Computed values

- P at the Σ3 (111)[1-10] symmetric tilt grain boundary in bcc Mo, one solute atom per 0.69 nm²: r2SCAN meta-GGA (remark: not checked against measurements) segregation energy to the free surface, referenced to a substitutional solute in bulk Mo, most favourable site on either fracture surface (negative favours segregation) -2.56 eV